{"formula": "MgVO2", "sg": "C2/m, no. 12", "case": "v_V⁰, cell size N_atoms = 32", "xc": "optPBE-vdW", "remark": "doubtful: the moment doesn't fit the electron count, so bands are partly filled on this k-mesh", "total magnetization of the cell [μ_B]": 2.463, "largest on-site spin moment [μ_B]": 2.133}
{"formula": "Lu4Zr3O12", "sg": "P-1", "case": "neutral Zr-on-Lu antisite (site 1 of 2), 38-atom cell", "xc": "LDA", "total magnetization of the cell [μ_B]": 0.996, "largest on-site spin moment [μ_B]": 0.307}
{"formula": "ZrGeO4", "sg": "I4_1/a, no. 88", "case": "Bi_Zr, 25% Bi doping", "xc": "TASK", "total magnetization of the cell [μ_B]": 0.958, "largest on-site spin moment [μ_B]": 0.200}
{"formula": "BaB2SnO6", "sg": "R-3, no. 148", "case": "In_Sn, site fraction 1/4", "xc": "PBEsol", "total magnetization of the cell [μ_B]": 0.999, "largest on-site spin moment [μ_B]": 0.075}
{"formula": "Rb2CaMgSb2", "sg": "P-4m2, no. 115", "case": "V_Ca⁰, cell size N_atoms = 24", "xc": "r²SCAN+D3(BJ)-ATM", "total magnetization of the cell [μ_B]": 2, "largest on-site spin moment [μ_B]": 0.275}
{"formula": "SnS2", "sg": "I4_1/amd, no. 141", "case": "Lu_Sn, site fraction 1/8", "xc": "HSE06", "remark": "doubtful", "total magnetization of the cell [μ_B]": 0.000, "largest on-site spin moment [μ_B]": 0.000}
{"formula": "Cs2VF6", "sg": "Fm-3m, no. 225", "case": "Sb_V, site fraction 1/4", "xc": "r2SCAN", "total magnetization of the cell [μ_B]": 4}
{"formula": "Sr2SnO4", "sg": "P4_2/ncm, no. 138", "case": "vanadium-for-Sn substitution, site fraction 1/4", "xc": "PBEsol+SOC", "total magnetization of the cell [μ_B]": 1.002, "largest on-site spin moment [μ_B]": 0.925, "largest magnitude of the atomic orbital moment μL [μ_B]": 0.055}
{"formula": "CuIn4AlO8", "sg": "F-43m", "case": "neutral O vacancy (next to 1 Cu and 3 In), 28-atom cell", "xc": "HSE06", "total magnetization of the cell [μ_B]": 0.000, "largest on-site spin moment [μ_B]": 0.000}
{"formula": "Ba2CuTeO6", "sg": "C2/m, no. 12", "case": "V_Te⁰ (site 1 of 2), cell size N_atoms = 40", "xc": "PBEsol", "total magnetization of the cell [μ_B]": 2, "largest on-site spin moment [μ_B]": 0.400}
{"formula": "Ga7P3As3Sb", "sg": "Cm, no. 8", "case": "V_Ga⁰ (site 6 of 7), cell size N_atoms = 42", "xc": "TM", "remark": "doubtful", "total magnetization of the cell [μ_B]": 0.250, "largest on-site spin moment [μ_B]": 0.058}
{"formula": "TiVO3", "sg": "R-3", "case": "Co substituting for Ti, 1 in 8", "xc": "N12", "remark": "doubtful: the moment doesn't fit the electron count, so bands are partly filled on this k-mesh", "total magnetization of the cell [μ_B]": 2.316, "largest on-site spin moment [μ_B]": 1.879}
{"formula": "V2Ni9Ga", "sg": "P4/mmm", "case": "Hg substituting for Ga, 1 in 4", "xc": "GAM", "remark": "doubtful", "total magnetization of the cell [μ_B]": 2.151}
{"formula": "Na2TiTeO6", "sg": "R3, no. 146", "case": "V_Ti⁰, cell size N_atoms = 40", "xc": "MS-PBEl", "total magnetization of the cell [μ_B]": 4, "largest on-site spin moment [μ_B]": 0.606}
{"formula": "SrZrO3", "sg": "Pnma", "case": "In substituting for Sr, 1 in 8", "xc": "GAM", "total magnetization of the cell [μ_B]": 0.999, "largest on-site spin moment [μ_B]": 0.429}
{"formula": "SrGd2O4", "sg": "Fd-3m, no. 227", "case": "V_O⁰, cell size N_atoms = 28", "xc": "PBEsol", "total magnetization of the cell [μ_B]": 56, "largest on-site spin moment [μ_B]": 6.852}